Computed values

## Hf6In2S (space group Fm-3m)
DFT (PBEsol) results
polycrystalline longitudinal sound velocity: 3.980 km/s
polycrystalline transverse sound velocity: 2.091 km/s
Debye temperature from elastic constants: 252.5 K

## Sc2Ni6Si(0001) (space group P-3m1), 5.3 Å film
DFT (PBEsol) results
WF: 4.78 eV

## Au3In2Sn (space group P21/m)
DFT (PBEsol) results
DOS within ~0.4 eV of E_F: 0.327 states/eV per atom

## Heusler MnRu2Ga (space group Fm-3m), point defect Pb_Ga, 1 in 8
DFT (PBEsol) results
remark: not the ground state
substitutional energy: 2.49 eV

## In3GaAl2N6 (space group R3), neutral In vacancy, 24-atom cell, from the pure elements
r²SCAN+D3(BJ) results
defect formation enthalpy ΔH_f: 6.28 eV

## SrCu2O3 (space group Cmmm), Ru substituting for Cu, 1 in 12
HSE06 hybrid DFT results
remark: doubtful
substitutional energy: -4.99 eV

## ZrSiO4 (space group I41/amd), Rh substituting for Si, 1 in 6
DFT (PBEsol) results
substitutional energy: 9.41 eV

## Ruddlesden-Popper Sr3Fe2O6, point defect Mn_Fe, 1 in 8
vdW-DF2 results
remark: not the ground state; doubtful: it includes the strain energy of another functional's geometry
substitutional energy: -1.07 eV

## Al4AsSb3(11-20) (space group P3m1), 4.3 Å film
HSE06 hybrid DFT results
electron affinity χ: 3.58 eV

## BaSr3Ni2Bi2O12 (space group P-4m2)
vdW-DF2 results
DOS within ~0.4 eV of E_F: 0.273 states/eV per atom

## K2Pd3Te4(001) (space group Fmmm), 13.5 Å film
r2SCAN meta-GGA results
theoretical energy gap: 0.61 eV

## CdHg3Mg2O6 (space group P1)
r2SCAN meta-GGA results
cell volume per atom: 15.3 Å³ per atom

## MgCdZn2S4 (space group P3m1), point defect P_S (next to 3 Cd and 1 Zn), 6.25% P
DFT (PBEsol) results
theoretical width of the largest electronic gap close to E_F: 1.147 eV
theoretical gap between the highest occupied and lowest unoccupied levels: 0.000 eV

## Y3Zn2Si4 (space group C2/m)
DFT (PBEsol) results
cell volume per atom: 18.6 Å³ per atom

## Mg3ZrCu4(10-10) (space group R-3m), 6.4 Å film
HSE06 hybrid DFT results
WF: 3.53 eV

## Cd5Zn3Se8 (space group Cm), neutral Se vacancy (site 8 of 8), 32-atom cell, from the pure elements
r²SCAN+SOC results
remark: doubtful: it includes the strain energy of another functional's geometry
defect formation enthalpy ΔH_f: 3.01 eV